1. alpha-PbO2-type SnO2 (Pbcn), -3% biaxial strain in the (100) plane: hybrid DFT (HSE06) electron effective mass m* 0.22 m_0 [measured: unstrained SnO2 (P42/mnm): electron mass = 0.3 m_e (density-of-states)]
2. Sn3Si2GeN8 (Cm), at a pressure of 10 GPa: DFT (LDA) electron effective mass m* 0.36 m_0
3. AgKC2N2 (R-3m): DFT-PBEsol electron effective mass m* 0.79 m_0
4. BiHgBaK (F-43m): DFT (r2SCAN) electron effective mass m* 0.20 m_0
5. Mg2C3 (Pnnm), +2% biaxial strain in (001), no Poisson relaxation: DFT-PBEsol electron effective mass m* 0.46 m_0
6. BiLuO3 (R3c): M06-SX electron effective mass m* 0.62 m_0
7. Mg3BeS2Te2 (R3m): HISS electron effective mass m* 0.27 m_0
8. O1-NiO2 (P-3m1), [11-20], [1-100] shear strain component = +1.12%: DFT (LDA) (remark: doubtful) electron effective mass m* 0.65 m_0
9. C7H7ClO4 (P-1), +1.5% biaxial strain in the (010) plane: r2SCAN+D3(BJ) (remark: doubtful) electron effective mass m* 6.51 m_0
10. θ-Al2O3 (C2/m), [100], [010] shear strain component = +2.25%: DFT-PBEsol (remark: doubtful: the differences between the cells may be largely numerical noise or rounding) electron effective mass m* 0.37 m_0
11. PbSr4O5 (C2/m): PBEsol+D3 (remark: doubtful) electron effective mass m* 0.91 m_0
12. SnMgSeTe (P6_3mc), in the CdSnSeTe lattice: vdW-DF electron effective mass m* 0.38 m_0
13. KFr3Br4 (Cmmm), uniaxially strained by +3% along [010]: hybrid DFT (HSE06) electron effective mass m* 0.36 m_0
14. Al6N5As (R3): DFT-PBEsol electron effective mass m* 0.24 m_0
15. C8H12N4 (P-1), -2.4% uniaxial strain along [001]: r2SCAN+D3(BJ) electron effective mass m* 3.31 m_0
16. GaInRb2As2O (Cm): DFT (r2SCAN) (remark: doubtful) electron effective mass m* 0.17 m_0
17. C7H6N2 (P21): r2SCAN+D3(BJ) electron effective mass m* 2.80 m_0
18. PtAg2I3Br (Amm2): SCAN electron effective mass m* 0.36 m_0
19. TiCdK2O4 (I-4): r2SCAN+D3(BJ)-ATM electron effective mass m* 0.71 m_0
20. N2O (Pnma): r2SCAN+D3(BJ) electron effective mass m* 1.89 m_0
21. C14H8O2 (P2_1/c): DFT (LDA) (remark: doubtful) electron effective mass m* 2.62 m_0
22. MgSb4O8 (P-1): DFT-PBEsol electron effective mass m* 0.74 m_0
23. C26H26I2N2S3 (P-1): rVV10 electron effective mass m* 1.70 m_0
24. C36H30Te6 (P-1): rVV10 (remark: doubtful) electron effective mass m* 2.89 m_0